Simulation summary

When half-Heusler PdScSb is calculated with r2SCAN meta-GGA, the formation energy is -1.14 eV/atom.

When the (211) surface of Ca4Nb6O19 in I23 is calculated with r2SCAN+rVV10 (remark: from the mean of two faces 0.3 eV apart; the crystal distorts in a learned potential), the E_vac − E_CBM (semilocal DFT) is 4.50 eV and the ionization potential (semilocal DFT) is 7.06 eV.

We ran r2SCAN+rVV10 on pyrochlore Lu2Ge2O7 and found that its modulus of elasticity in shear is 133 GPa and its Young's modulus (Y) is 335 GPa.

When Cu2B2SeS3 in C2, No. 5 is calculated with r2SCAN meta-GGA, the volume is 14.7 Å³ per atom.